Crystal & Space group & System & Method & Remark & Result \\
\hline
a-InGaZnO4 at a low density of 4.75 g/cm³ & - & Ga atom (bonded to 4 O; 3.75 Å from the defect) at interstitial H (charge +1; as a hydroxyl; nearest metals Zn at 2.4 Å, In at 2.5 Å, Zn at 2.6 Å, Ga at 3.3 Å and Ga at 3.7 Å) & LAK on r2SCAN geometries & such values missed their lab check; a learned potential made the glass & ⁷¹Ga quadrupolar coupling constant C_Q 13.2 MHz \\
Hf0.5Zr0.5O2 in the tetragonal P42/nmc structure with La replacing 12.5% of the cations, charge-balanced by vacancies on 3.12% of the O sites & - & clamped to the polar phase's (111) plane at -2% biaxial strain, in its own lowest orientation, one quasi-random Hf14Zr14La4O62 cell & r2SCAN+rVV10 & the tetragonal cell is distorted, and is tetragonal only on average & average Bader charge of La 2.15 e; average Bader charge of Hf 2.72 e; average Bader charge of Zr 2.68 e; average Bader charge of O -1.36 e \\
CO on the Al-terminated (100) surface of RuAl precovered with 5.6 I/nm² & - & 1.07 nm² cell & rev-vdW-DF2 & this method missed its lab check on clean surfaces; the surface itself rearranges & chemisorption or physisorption energy (negative if bound) -1.03 eV; change in E_ads with respect to the pristine surface (positive = less strongly bound) -0.18 eV \\
mono-H-terminated Si(100)-(2×1) (one H bonded to each dimer atom) & - & etch step (*Ge)2(*GeH)SiH + HCl(g) → (*Ge)2SiHCl + *GeH2 (HCl breaking the Si-Ge dimer bond; Ge in place of three of the site's Si neighbours), 1.18 nm² cell & r2SCAN+rVV10 & not checked against measurements & adsorption energy before reaction (negative if bound) -0.13 eV; ΔE from the separated reactants to the product -0.83 eV \\
free pair of neutral scandium and molybdenum atoms & - & lowest electronic state found, spin-unrestricted & scalar-relativistic r2SCAN & - & number of spin-up minus spin-down electrons with the atoms 0.25 Å apart 3; number of spin-up minus spin-down electrons with the atoms 0.3 Å apart 3; number of spin-up minus spin-down electrons with the atoms 0.35 Å apart 5; number of spin-up minus spin-down electrons with the atoms 0.4 Å apart 5; number of spin-up minus spin-down electrons with the atoms 0.45 Å apart 1; number of spin-up minus spin-down electrons with the atoms 0.5 Å apart 1 \\
tetragonal PbTiO3 & P4mm & P on Ti's site, in the growth that favours it most, with chemical potentials relative to the elements of -2.64 eV for P and -4.66 eV for Ti & r2SCAN with HSE06 band edges + a polaron self-interaction correction & not checked against measurements & ΔE_f(q = 0) with the Fermi energy at the VBM 3.03 eV \\
adsorbate-free Ir (111) facet & - & C atom (bonded to 3 F, and to Ir of the surface) of intact adsorbed CF3, coverage 0.98 per nm² & PBEsol ΔSCF on r2SCAN+rVV10 geometries & not checked against measurements & work-function-corrected C 1s binding energy shift vs. C with 4 bonded H neighbours in CH4 vapour (Φ of the adsorbate-free surface added) 4.05 eV \\
tBuNH2 adsorbed on β-Si3N4(0001) with 6.0 NH2 and 6.0 NH per nm² & - & coverage 0.67 per nm², intact & RPBE-D3//r2SCAN+rVV10 & not checked against measurements & E_slab+ads − E_slab − E_ads,free -0.53 eV \\